Computed values

Calculations on Zn at the Σ5 (001) twist grain boundary in fcc Cu (one solute atom per 0.64 nm²) with r2SCAN meta-GGA (remark: not checked against measurements) yield a surface binding energy of the solute relative to a substitutional site in bulk Cu, negative for binding, at the most stable site on either fracture surface of -0.27 eV.